First-principles data

Formula, Space group, Case, Theory, Remark, Result
m-HfO2, -, "substitutional Si impurity at the Hf site next to a substitutional C impurity at the O site (Si_Hf–C_O), charge +3, spin 1/2, on the O site with 3 Hf at a mean 2.08 Å, about C1 symmetry, nucleus: O with 1 C at 1.33 Å and 2 Hf at 2.11 to 2.32 Å, 1.33 Å from the atom with the most spin", DD-PBE0 on HSE06 geometries, -, isotropic ¹⁷O hyperfine coupling a -16.5 MHz; axial ¹⁷O hyperfine coupling b (A∥ = a + 2b) -21.9 MHz; quadrupole coupling eQVzz/h of ¹⁷O -7.40 MHz; net spin on the atom (in its Voronoi cell) 0.127 electrons
α-quartz SiO2, P3221, "Ge on Si's site next to interstitial O, charge +2, spin 1, about C1 symmetry, nucleus: O with 1 O at 1.22 Å, part of the defect and with the most spin", r2SCAN on HSE06 geometries, in a test radical the isotropic part was over 25% off the all-electron value, isotropic ¹⁷O hyperfine coupling a -60.1 MHz; axial ¹⁷O hyperfine coupling b (A∥ = a + 2b) 54.4 MHz
corundum (Al2O3), -, "H interstitial (H_i), charge 0, spin 1/2, about S6 symmetry, nucleus: O with 4 Al at 1.85 to 1.97 Å, 4.23 Å from the atom with the most spin, mean of 6 alike", DD-PBE0 on HSE06 geometries, this charge is never the stable one, isotropic ¹⁷O hyperfine coupling a -1.34 MHz; axial ¹⁷O hyperfine coupling b (A∥ = a + 2b) -0.31 MHz; quadrupole coupling eQVzz/h of ¹⁷O 2.33 MHz; net spin on the atom (in its Voronoi cell) 0.001 electrons
beta-Ga2O3, -, "vacancy on the Ga sublattice next to a substitutional F impurity at the O site (V_Ga–F_O), charge +1, spin 3/2, on the Ga site with 4 O at a mean 1.84 Å and the O site with 3 Ga at a mean 1.91 Å, about Cs symmetry, nucleus: O with 2 Ga at 1.87 to 1.99 Å, with the most spin, mean of 2 alike", r2SCAN on HSE06 geometries, the ground state is unsure; in a test radical the isotropic part was over 25% off the all-electron value, isotropic ¹⁷O hyperfine coupling a -35.3 MHz; axial ¹⁷O hyperfine coupling b (A∥ = a + 2b) -41.3 MHz
HfSiO4, I41/amd, "vacancy of Hf next to interstitial H, charge 0, spin 1/2, about C1 symmetry, nucleus: O with 1 Si at 1.63 Å and 2 Hf at 2.11 to 2.29 Å, 2.82 Å from the atom with the most spin", PBEsol on HSE06 geometries, this charge is never the stable one, isotropic ¹⁷O hyperfine coupling a -2.73 MHz; axial ¹⁷O hyperfine coupling b (A∥ = a + 2b) -5.47 MHz; quadrupole coupling eQVzz/h of ¹⁷O 2.58 MHz; net spin on the atom (in its Voronoi cell) 0.033 electrons
tetragonal GeO2, -, "vacancy on the O sublattice next to a vacancy on the Ge sublattice (V_O–V_Ge), charge -1, spin 1/2, about Cs symmetry, nucleus: O with 2 Ge at 1.90 to 1.91 Å, with the most spin", r2SCAN on HSE06 geometries, in a test radical the isotropic part was over 25% off the all-electron value, isotropic ¹⁷O hyperfine coupling a -93.1 MHz; axial ¹⁷O hyperfine coupling b (A∥ = a + 2b) -118 MHz
bixbyite In2O3, Ia-3, "Ga on In's site next to a vacancy of In, charge 0, spin 1/2, on the In site with 6 O at a mean 2.19 Å and the In site with 6 O at a mean 2.19 Å, about C1 symmetry, nucleus: O with 4 In at 2.17 to 2.23 Å, 3.6 Å from the atom with the most spin", PBEsol on HSE06 geometries, -, isotropic ¹⁷O hyperfine coupling a -4.95 MHz; axial ¹⁷O hyperfine coupling b (A∥ = a + 2b) -4.44 MHz; quadrupole coupling eQVzz/h of ¹⁷O -1.14 MHz; net spin on the atom (in its Voronoi cell) 0.026 electrons
monoclinic ZrO2, -, "N interstitial (N_i), charge 0, spin 1/2, about C1 symmetry, nucleus: O with 3 Zr at 2.05 to 2.17 Å, 2.52 Å from the atom with the most spin", PBEsol on HSE06 geometries, this charge is never the stable one, isotropic ¹⁷O hyperfine coupling a -11.0 MHz; axial ¹⁷O hyperfine coupling b (A∥ = a + 2b) -9.62 MHz; quadrupole coupling eQVzz/h of ¹⁷O -0.66 MHz; net spin on the atom (in its Voronoi cell) 0.060 electrons
ordered Hf0.5Zr0.5O2, "Pc, #7", "native O interstitial (O_i), polar orthorhombic phase, Hf and Zr in alternate (001) planes, charge -1, spin 1/2, about C1 symmetry, nucleus: O with 2 Hf at 2.02 to 2.10 Å and 1 Zr at 2.24 Å, 3.92 Å from the atom with the most spin", PBEsol on HSE06 geometries, this charge is never the stable one, isotropic ¹⁷O hyperfine coupling a -1.59 MHz; axial ¹⁷O hyperfine coupling b (A∥ = a + 2b) -4.85 MHz; quadrupole coupling eQVzz/h of ¹⁷O 1.67 MHz; net spin on the atom (in its Voronoi cell) 0.029 electrons
wurtzite ZnO, "P63mc, #186", "substitutional Se impurity at the O site (Se_O), charge +1, spin 1/2, about C1 symmetry, nucleus: O with 4 Zn at 1.92 to 2.00 Å, 3.25 Å from the atom with the most spin", PBEsol on HSE06 geometries, -, isotropic ¹⁷O hyperfine coupling a -2.54 MHz; axial ¹⁷O hyperfine coupling b (A∥ = a + 2b) -4.82 MHz; quadrupole coupling eQVzz/h of ¹⁷O -1.32 MHz; net spin on the atom (in its Voronoi cell) 0.030 electrons
4H-SiC, "P63mc, #186", "O interstitial next to a substitutional B impurity at the Si site (O_i–B_Si), 4H polytype, charge 0, spin 1/2, on the hexagonal site of Si, about C1 symmetry, nucleus: O with 1 B at 1.38 Å and 1 C at 1.44 Å, part of the defect, 2.29 Å from the atom with the most spin", HSE06 hybrid DFT, -, isotropic ¹⁷O hyperfine coupling a -130 MHz; axial ¹⁷O hyperfine coupling b (A∥ = a + 2b) -9.63 MHz; quadrupole coupling eQVzz/h of ¹⁷O -9.91 MHz; field-gradient asymmetry η 0.80; net spin on the atom (in its Voronoi cell) 0.071 electrons; net s spin on the atom (in its PAW sphere) 0.014 electrons
InGaZnO4, "P2/m, #10", "substitutional N impurity at the O site next to a substitutional Al impurity at the Ga site (N_O–Al_Ga), Ga and Zn ordered in rows, charge +2, spin 1/2, on the O site with 2 Ga and 2 Zn at a mean 1.99 Å, about Cs symmetry, nucleus: O with 1 N at 1.37 Å, 1 Al at 2.04 Å and 1 In at 2.23 Å, 1.37 Å from the atom with the most spin", DD-PBE0 on HSE06 geometries, -, isotropic ¹⁷O hyperfine coupling a -34.1 MHz; axial ¹⁷O hyperfine coupling b (A∥ = a + 2b) -59.9 MHz; quadrupole coupling eQVzz/h of ¹⁷O -10.7 MHz; net spin on the atom (in its Voronoi cell) 0.340 electrons
sinoite (Si2N2O), -, "substitutional C impurity at the N site next to a substitutional C impurity at the N site (C_N–C_N), charge +1, spin 1/2, about C1 symmetry, nucleus: O with 2 Si at 1.59 to 1.63 Å, 2.77 Å from the atom with the most spin", DD-PBE0 on HSE06 geometries, this charge is never the stable one, isotropic ¹⁷O hyperfine coupling a -27.3 MHz; axial ¹⁷O hyperfine coupling b (A∥ = a + 2b) -3.70 MHz; quadrupole coupling eQVzz/h of ¹⁷O -4.92 MHz; net spin on the atom (in its Voronoi cell) 0.026 electrons
rutile TiO2, P42/mnm, "Ga on Ti's site, charge 0, spin 1/2, about C1 symmetry, nucleus: O with 3 Ti at 1.92 to 2.04 Å, 2.74 Å from the atom with the most spin, mean of 2 alike", HSE06 hybrid DFT, -, isotropic ¹⁷O hyperfine coupling a -3.26 MHz; axial ¹⁷O hyperfine coupling b (A∥ = a + 2b) -3.59 MHz; quadrupole coupling eQVzz/h of ¹⁷O 1.77 MHz; field-gradient asymmetry η 0.71; net spin on the atom (in its Voronoi cell) 0.019 electrons; net s spin on the atom (in its PAW sphere) 0.001 electrons
beta-Si3N4, -, "O interstitial next to a substitutional C impurity at the N site (O_i–C_N), charge +2, spin 1/2, on the N site with 3 Si at a mean 1.73 Å, about C1 symmetry, nucleus: O with 1 C at 1.38 Å and 2 Si at 1.78 to 1.81 Å, part of the defect, 1.38 Å from the atom with the most spin", r2SCAN on HSE06 geometries, in a test radical the isotropic part was over 25% off the all-electron value, isotropic ¹⁷O hyperfine coupling a -16.1 MHz; axial ¹⁷O hyperfine coupling b (A∥ = a + 2b) -9.06 MHz